DFT results

* bare TiN(100) surface, surface Ti atom (bonded to 5 N, and to Cl of the adsorbate; 0.1 Å below the adsorbate-free surface's top heavy atom; one of 3 alike) beside reacted Si(nPr)Cl3 (split into C3H7Cl2Si (on Ti) and Cl (on Ti)), at a coverage of 0.86/nm²: r2SCAN+rVV10 (remark: other products may be lower) d_min(Ti–N) 2.05 Å, largest bond length d(Ti–N) 2.13 Å, Ti(surface)-Cl(adsorbate) bond distance 2.74 Å
* Ru(0001) (clean surface), Ti atom (in C6H18N3Ti; bonded to 3 N, and to 3 Ru of the surface) of the adsorbed product of the step Ti(NMe2)4 → Ti(NMe2)3* + NMe2*, at a coverage of 0.99/nm²: r2SCAN+rVV10 (remark: the product may have lower forms) d_min(Ti–N) 1.92 Å, largest bond length d(Ti–N) 2.04 Å, distance from Ti to the nearest surface Ru atom 2.49 Å, maximum bond length r_max(Ti–Ru_surf) 2.76 Å, height z (z = 0 at the top heavy atom of the adsorbate-free surface) 2.2 Å